Relaxed structures from a DFT study of a free-standing (001) film of 6 cation layers cut from tetragonal (P42/nmc) HfO2; indexed on a 3.6 × 3.6 × 5.2 Å cell, with 1 HF taken up on each face per 25 Å² cell

They can include metastable forms, forms that only their symmetry keeps from distorting, and reference structures, such as a clean host or a free molecule. Many lattices were held, and may come from another functional. Learned potentials proposed many of the starting structures, and made any amorphous part.

A film (2 F, 2 H, 12 Hf and 24 O atoms), relaxed in r2SCAN+rVV10:
40
Lattice="5.0421 0 0 0 5.0421 0 0 0 29.6" pbc="T T F"
F 3.851 1.882 6.986
H 1.985 3.201 6.987
O 1.29 2.517 7.142
O 3.267 4.362 7.56
Hf 2.339 0.981 8.131
Hf 4.701 3.248 8.373
O 0.81 4.883 8.74
O 3.66 1.686 9.49
O 1.183 2.138 9.766
O 3.961 4.05 10.211
Hf 0.117 0.596 10.686
Hf 2.648 2.803 11.119
O 1.456 4.412 11.536
O 3.746 1.263 12.095
O 1.186 1.725 12.401
O 3.497 3.661 12.861
Hf 2.262 0.174 13.359
Hf 4.769 2.39 13.764
O 1.001 3.916 14.273
O 3.7 0.883 14.735
O 1.208 1.262 15.019
O 3.814 3.346 15.464
Hf 0.149 4.763 16.025
Hf 2.638 2.022 16.385
O 1.015 3.179 16.995
O 3.913 0.68 17.351
O 1.398 0.707 17.621
O 3.423 3.065 18.143
Hf 0.151 2.083 18.649
Hf 2.612 4.703 18.985
O 0.873 3.728 19.61
O 3.876 1.031 19.918
O 1.353 1.097 20.186
O 3.394 3.784 20.894
Hf 0.098 4.866 21.355
Hf 2.644 2.021 21.507
O 0.955 3.133 22.289
O 4.143 1.195 22.452
F 1.609 0.554 22.614
H 0.307 2.458 22.608
